Simulation summary

La2Ag3Al4Ge (space group P-4m2)
functional: LDA
theoretical energy gap: 0.00 eV

Sr2AgMg (space group P2_1/m)
functional: HSE06
theoretical energy gap: 0.00 eV

Li6TaBiO8 (space group Fmm2)
functional: HSE06
theoretical energy gap: 3.88 eV

Ag2SiTe3 (space group Imm2), [100] axis strained uniaxially by +1.5%
functional: PBEsol+D3(BJ)
theoretical energy gap: 0.00 eV